hybrid DFT (HSE06) gives the +2 charge state of the peroxide created when holes self-trap in amorphous 3:1:1 In-Ga-Zn oxide (on atoms within a few Å of an O site at the top of the valence band, originally bonded to Zn at 1.88 Å, Zn at 1.97 Å, In at 2.09 Å) (remark: a learned potential made the glass; not checked against measurements, and a related check on crystals missed; a single hole may be bound too weakly; one site in one model) an effective correlation energy U of -0.55 eV.

HSE06 (relaxed in HSE06) predicts that an interstitial O2 in amorphous InGaZnO_x (In:Ga:Zn = 1:4:1) (at a site beside a void where it rests at charge 0 as a triplet O2 molecule, with O bonded to no metal, and O bonded to no metal) (remark: a learned potential made the glass; not checked against measurements, and a related check on crystals missed; one site in one model) has an effective correlation energy U of 0.00 eV.